We ran DFT-r2SCAN on monoclinic Ga2AlBN4 in Pm and found that its mean distance from the Ga site to its 4 nearest neighbours is 1.934 Å.
We ran r²SCAN+D3(BJ) on monoclinic Ga6Te2Se3S in Cm and found that its mean distance from the Ga site to its 4 nearest neighbours is 2.487 Å.
We ran DFT-PBEsol on monoclinic Ga3P2As in Cc and found that its mean distance from the Ga site to its 4 nearest neighbours is 2.386 Å.